| formula | space group | case | functional | remark | specific surface energy [J/m^2] |
|---|---|---|---|---|---|
| (010)-oriented orthorhombic ordered Mg0.25Zn0.75O surface | Amm2 | 4.0 Å thick | PBEsol+D3(BJ) | doubtful: it includes the strain energy of another functional's geometry | 3.03 |
| (100)-oriented monoclinic ordered Hf0.6Ti0.4N surface | C2/m | 4.5 Å thick | PBE | - | 2.41 |
| ZrTiSi2 | Pmc21 | (010) surface, 15.4 Å film | PBEsol | - | 2.54 |
| α-CdSO4 | Pmn21 | (100) surface, 13.2 Å film | PBE | - | 0.31 |